Calculated properties

monoclinic HfO2 (P21/c), Cu on Hf's site, charge 0, spin 1/2, about C1 symmetry, nucleus: Cu with 4 O at 1.81 to 1.89 Å, part of the defect, 3.06 Å from the atom with the most spin; DD-PBE0 on HSE06 geometries (remark: not checked against measurements; a lower, rearranged state exists); quadrupole coupling eQVzz/h of ⁶³Cu: 97.7 MHz
β-Ga$_{2}$O$_{3}$ (C2/m), complex of substitutional C on the O site and an O monovacancy, charge +1, spin 1/2, on the O site with 3 Ga at a mean 1.91 Å and the O site with 4 Ga at a mean 2.01 Å, about Cs symmetry, nucleus: Ga with 4 O at 1.84 to 1.88 Å, 3.17 Å from the atom with the most spin; HSE06 (remark: this charge is never the stable one; the isotropic part lacks core polarization); principal ⁶⁹Ga hyperfine value (smallest in size): -11.3 MHz; principal ⁶⁹Ga hyperfine value (middle in size): -12.4 MHz; principal ⁶⁹Ga hyperfine value (largest in size): -13.0 MHz
Ir (Fm-3m), free-standing 0.19 nm thick (100) film, 1 atomic layer, 300 K, current along [001]; PBEsol on rescaled r2SCAN geometries (remark: not checked against measurements; the relaxation wasn't fully converged; functionals differ widely on its moments); ballistic conductance per width: 11.8 G₀/nm; ballistic conductance per cross-sectional area: 4.76 ×10¹⁵ S/m²; ratio to the bulk's ballistic conductance per area: 2.31; ratio to the bulk's conductivity (at the same constant relaxation time): 1.83; share of the ballistic conductance in the majority spin channel: 46 %
InGaZnO$_{4}$ in a low-density amorphous state at 5.24 g/cm³, In atom (neighbours O at 2.06, 2.08, 2.09, 2.15 and 2.16 Å; nearest metal Ga at 2.93 Å; 4.96 Å from the defect) at an O vacancy holding one H (charge 0; as H on metal; the missing O was bonded to 1 In, 1 Ga and 1 Zn; nearest metals Ga at 1.9 Å, Zn at 2.3 Å, In at 2.3 Å, Zn at 2.7 Å and In at 3.2 Å); r2SCAN (remark: a learned potential made the glass; it may ionize in a larger cell; this form is never the stable one in HSE06); net s spin on the atom (in its PAW sphere): 0.002 electrons; net p spin on the atom (in its PAW sphere): 0.000 electrons; net d spin on the atom (in its PAW sphere): 0.000 electrons
reaction 3 RhCl(PF3)2(g) + 11/2 SiH4(g) → Rh3Si4(s) + 6 PF3(g) + 3/2 SiCl2(g) + 11 H2(g); r2SCAN+rVV10//rev-vdW-DF2 (remark: this method missed its lab check, putting depositions too far uphill); electronic reaction energy: -4.68 eV; reaction free energy with each gas at 1 bar (200 °C): -11.18 eV; reaction free energy with each gas at 1 bar (300 °C): -12.37 eV; reaction free energy with each gas at 1 bar (400 °C): -13.58 eV
Hf-site Si near the a-HfO$_{2}$/a-InGaZnO$_{4}$ interface, 6-coordinated site (all O) in amorphous HfO$_{2}$, 2.5 Å away from interface 2; HSE06 (remark: one site in one model; a metastable level; the glass itself may hold the carrier; includes a wider rearrangement of the stack; this method missed its lab check; includes rebonding); mass-weighted displacement ΔQ between the charge states (+2/+1): 11.5 amu^½ Å
MoP (P-6m2), Cu migration by the vacancy mechanism, on Mo's site, paired with a vacancy of Mo; optB86b-vdW on r2SCAN geometries (remark: not checked against measurements; a structure wasn't relaxed in its final electronic state; a saddle isn't fully relaxed; activation energies built on it missed their lab check); migration barrier (within the (001) plane): 3.75 eV; upper bound on the migration barrier (in all three dimensions): 4.90 eV; top of the highest hop in which the guest moves (above the lowest guest-vacancy pair): 0.28 eV
W(110) (clean surface), reaction AlMe3 → AlMe2* + Me* (AlMe3 = trimethylaluminium) at a full inhibitor layer of aniline (bound by aniline → C6H6N* + ½ H2; 2.0 per nm²), less one molecule per cell,, A = 1.48 nm² per cell; rev-vdW-DF2//r2SCAN+rVV10 (remark: not checked against measurements); transition-state energy (relative to the separated reactants): -1.73 eV; activation barrier (from the adsorbed state): 0.15 eV; reaction energy (from the separated reactants to the adsorbed products): -2.38 eV
Cu(111) (clean surface), reaction HfI4 → HfI3* + I* at a full inhibitor layer of butanethiol (bound by BuSH → C4H9S* + ½ H2; 6.1 per nm²), less one molecule per cell,, lateral cell area 1.48 nm², under 10 Pa of gas; transition-state theory on r2SCAN+rVV10 (remark: not checked against measurements; from a constrained structure, not a true saddle; includes a rearrangement of the surface; the inhibitors move aside, over an unknown barrier; the top may be a constrained point on the way into the layer; with estimated vibrations); log10 of the prefactor of the reaction from the adsorbed state in s⁻¹ (250 °C): 12.1; log10 of the rate constant of the reaction from the adsorbed state in s⁻¹ (250 °C): 2.0
an adlayer of AlF on Al-terminated γ-TiAl(110), 1.37 nm² cell; RPBE//rev-vdW-DF2 (remark: not checked against measurements; at best metastable in rev-vdW-DF2; lies above a mixture of thinner and denser layers in rev-vdW-DF2); mean adsorption energy per adsorbate (negative if bound) (11.0 per nm²): -1.56 eV
gaseous CF3COF, name: trifluoroacetyl fluoride; r2SCAN-D4//ωB97X-D3(BJ) (remark: this method's mean absolute error is over its lab check's limit); vertical ionization energy: 12.45 eV; adiabatic electron affinity: 0.68 eV
gas-phase abstraction from MoCl$_{4}$ by SiH$_{3}$ to form MoCl$_{3}$ and SiH$_{3}$Cl; r2SCAN-D4//ωB97X-D3(BJ) (remark: the same calculation in ωB97M-V missed its lab check on transition metals' reaction enthalpies); reaction enthalpy at 298 K: -92.6 kJ/mol
gas-phase reaction MoO2Br2 + HOSiH2OSiH2OH → MoO(OSiH2OSiH2OH)(OH)Br2, second reactant: a molecular model of a pair of neighbouring silanols; surface modeled: silica; transition-state theory with Eckart tunneling on PBE0-D3(BJ)//ωB97X-D3(BJ) (remark: not checked against measurements; a proton relay through the neighboring OH wasn't searched, and can be far lower; another of the model's groups binds in the highest saddle, which may lie too low); log10 of the rate constant in cm³ molecule⁻¹ s⁻¹ (100 °C, high-pressure limit): -21.4; log10 of the rate constant in cm³ molecule⁻¹ s⁻¹ (200 °C, high-pressure limit): -20.5; log10 of the rate constant in cm³ molecule⁻¹ s⁻¹ (300 °C, high-pressure limit): -19.9; log10 of the rate constant in cm³ molecule⁻¹ s⁻¹ (400 °C, high-pressure limit): -19.4
the gas-phase protolysis SiHCl3 + N2H4 → SiHCl2NHNH2 + HCl; ωB97M-V//ωB97X-D3(BJ); Eckart tunneling factor at the highest transition state (100 °C): 1; Eckart tunneling factor at the highest transition state (200 °C): 1; Eckart tunneling factor at the highest transition state (300 °C): 1; Eckart tunneling factor at the highest transition state (400 °C): 1
dissociation of an isolated CHFI molecule into CFI and H⁻ upon capture of a free electron; ωB97M-V//ωB97X-D3(BJ) (remark: not checked against measurements); thermochemical threshold energy at 0 K: 2.56 eV
ZrO$_{2}$/SiO$_{2}$ on a (001)-oriented silicon substrate, O atom (bonded to 2 Si at 1.64 to 1.65 Å with an angle of 167°; 2.6 Å into the amorphous SiO2 from the Si/SiO2 interface at the channel's lower face) in a stack; PBEsol ΔSCF on HSE06 geometries (remark: atoms' shifts narrowly missed their lab check; one small model of the interface); core-level O 1s binding-energy shift (relative to the mean line inside the amorphous SiO2 on the channel's upper face): 0.16 eV; initial-state part of the O 1s shift (relative to the mean line inside the amorphous SiO2 on the channel's upper face): 0.31 eV; final-state (screening) part of the O 1s shift (relative to the mean line inside the amorphous SiO2 on the channel's upper face): -0.15 eV
(Mg, Zr)-codoped wurtzite AlN (12.5% and 12.5% of cation sites, respectively) with alternating doped and undoped basal planes, supercell of Al$_{36}$Mg$_{6}$Zr$_{6}$N$_{48}$, σ$_{ij}$ = 0 for all components; r2SCAN+rVV10 (remark: not checked against measurements); lattice constant a: 3.199 Å; lattice constant c: 5.065 Å
CO adsorbate on a Si/Ti-terminated (131) slab of C54-type TiSi$_{2}$ (bulk axes a < b < c); rev-vdW-DF2 (remark: this method missed its lab check); adsorption energy (negative if bound): -1.86 eV; formation energy (against CH4(g), H2O(g) and H2(g)): 0.89 eV
Nb_Ga substitutional defect at the 180° DW on (10$\bar{1}$0) in wz-GaN, IDB* zigzag inversion boundary, net charge +2 on the defect, defect density on the wall 1 per 99 Å², wall moving as a whole flat front; r2SCAN+rVV10 (remark: not checked against measurements); barrier for the same area of wall without the defect: 3.439 eV
baddeleyite (ZrO$_{2}$), complex of F at an interstitial site and H at an interstitial site, charge +1, spin 1/2, about C1 symmetry, nucleus: H with 1 O at 0.97 Å and 1 Zr at 2.42 Å, part of the defect, 4.41 Å from the atom with the most spin; PBEsol on HSE06 geometries; isotropic ¹H hyperfine coupling a: 0.23 MHz; axial ¹H hyperfine coupling b (A∥ = a + 2b): 0.77 MHz; net spin on the atom (in its Voronoi cell): 0.000 electrons
a-SiO$_{2}$ (4.1 OH/nm²), reaction O-H* + BuCN → O-(BuCN·H)* (BuCN = pentanenitrile), A = 1.45 nm² per cell; optB88-vdW//r2SCAN+rVV10 (remark: not checked against measurements; one patch of a glass that a learned potential made; the slab has a lower form); reaction energy (from the separated reactants to the adsorbed products): -0.46 eV
the gas-phase dissociative ionization e⁻ + MeCp → C5H4⁺ (SMILES [C]1C=CC=C1) + CH3 + 2 e⁻, parent molecule: methylcyclopentadienyl radical; B2GP-PLYP-D3(BJ)//ωB97X-D3(BJ) (remark: not checked against measurements); thermochemical threshold energy at 0 K: 12.88 eV
isolated niobium atom on a free-standing hexagonal BN monolayer with a quadruple vacancy, formed by removing one N atom and the three atoms bonded to it; rev-vdW-DF2 on r2SCAN+rVV10 geometries (remark: the same calculation in r2SCAN+rVV10 missed its lab check); binding energy (at its deepest site, against the free atom, positive if bound): 12.05 eV; energy relative to an adatom on the pristine sheet (at its deepest site): -11.02 eV
F-doped silicon oxide (SiOF) with 7 at.% F (amorphous Si$_{36}$F$_{8}$O$_{68}$ model), one Cl2 molecule, lowest-energy interstitial site of one cell, centre 2.92 Å from the nearest pristine host atom, shortest contact with the host Cl···O 3.16 Å; PBE0-D3(BJ) on r2SCAN+rVV10 geometries (remark: not checked against measurements; the glass is a bond-switching model); solution energy (from the free gas, negative if bound): -0.50 eV